Calculated properties

- rhombohedral In3Se4 (#166): r2SCAN meta-GGA magnetic moment 0.00 μ_B/atom
- orthorhombic ScWB4 (#55): r2SCAN meta-GGA magnetic moment 0.00 μ_B/atom
- hexagonal GeSi2As3 (#193): r2SCAN+rVV10 magnetic moment 0.00 μ_B/atom
- orthorhombic TlTiVO5 (#19): r2SCAN+U magnetic moment 0.00 μ_B/atom
- SrPb3O (P4/nmm): r2SCAN meta-GGA magnetic moment 0.00 μ_B/atom
- orthorhombic Sn3TeSe2 (#62): r2SCAN+rVV10 magnetic moment 0.00 μ_B/atom
- hexagonal Mg2NTe (#194): r2SCAN meta-GGA magnetic moment 0.00 μ_B/atom
- trigonal CaBiTe4 (#164): r2SCAN meta-GGA magnetic moment 0.00 μ_B/atom
- orthorhombic GeSiTe (#63): r2SCAN+D4 magnetic moment 0.00 μ_B/atom
- orthorhombic SrGaAsTe (#36): r2SCAN meta-GGA magnetic moment 0.00 μ_B/atom
- CaTiTa3V2Co2Ru4Sb7 (R3m): DFT (PBEsol) magnetic moment 0.00 μ_B/atom
- orthorhombic WRuOs (#40): r2SCAN meta-GGA magnetic moment 0.00 μ_B/atom
- rhombohedral ordered GeSe0.75S0.25 (#160): r2SCAN meta-GGA magnetic moment 0.00 μ_B/atom
- orthorhombic TaW2Si6 (#21): r2SCAN meta-GGA magnetic moment 0.00 μ_B/atom
- tetragonal LiAgCdSnSe4 (#82): r2SCAN meta-GGA magnetic moment 0.00 μ_B/atom
- cubic V2SiS4 (#227): r2SCAN+rVV10 magnetic moment 0.00 μ_B/atom
- V2CoNi (P4/mmm): DFT (PBEsol) magnetic moment 0.00 μ_B/atom
- hexagonal YRhSn (#189): r2SCAN meta-GGA magnetic moment 0.00 μ_B/atom
- orthorhombic Tl4BaSe7 (#31): r2SCAN+rVV10 magnetic moment 0.00 μ_B/atom
- trigonal Cd2SnGe2Te3Se2 (#156): r2SCANh magnetic moment 0.00 μ_B/atom
- orthorhombic Ra2Pt2Ag (#71): DFT (PBEsol) magnetic moment 0.00 μ_B/atom
- tetragonal Lu2Mo2O7 (#88): r2SCAN+U magnetic moment 0.36 μ_B/atom
- rhombohedral LiBiO3 (#148): r2SCAN meta-GGA magnetic moment 0.00 μ_B/atom
- orthorhombic RbAu3Ga4S8 (#55): r2SCANh magnetic moment 0.00 μ_B/atom
- tetragonal ScMgNiGa2Al10 (#99): r2SCAN meta-GGA magnetic moment 0.00 μ_B/atom
- monoclinic LiB3O2N2 (#11): HSE06 hybrid DFT magnetic moment 0.00 μ_B/atom
- TiAg2 (P6/mmm): optB86b-vdW magnetic moment 0.00 μ_B/atom
- rhombohedral Ca2Mg3In (#166): r2SCAN meta-GGA magnetic moment 0.00 μ_B/atom
- monoclinic Cs2RbAg (#11): r2SCAN meta-GGA magnetic moment 0.00 μ_B/atom
- tetragonal CsBa2Bi4O12 (#123): r2SCAN+rVV10 magnetic moment 0.00 μ_B/atom
- rhombohedral CuSc2AsSe2 (#160): HSE06 hybrid DFT magnetic moment 0.00 μ_B/atom
- trigonal PtSeS (#156): r2SCAN+rVV10 magnetic moment 0.00 μ_B/atom